Formula	Symmetry	System	Theory	Result
diamond cubic silicon	Fd-3m, cubic	Cr in an interstitial position, charge +1, spin 5/2, about Td symmetry, nucleus: Si with 4 Si at 2.36 Å, 6.09 Å from the atom with the most spin, mean of 24 alike	HSE06 hybrid DFT	∫(ρ↑ − ρ↓) dV over the atom's Voronoi cell 0.004 electrons; p contribution to the site's PAW-sphere spin magnetisation 0.001 electrons
beta-Si3N4	P63/m	Al on Si's site next to interstitial O, charge 0, spin 1/2, about C1 symmetry, nucleus: Si with 4 N at 1.72 to 1.74 Å, 3.07 Å from the atom with the most spin	HSE06 hybrid DFT	∫(ρ↑ − ρ↓) dV over the atom's Voronoi cell 0.001 electrons; s-projected spin magnetization within the atom's PAW sphere -0.001 electrons; p contribution to the site's PAW-sphere spin magnetisation -0.004 electrons; d-orbital spin population in the atom's PAW sphere 0.003 electrons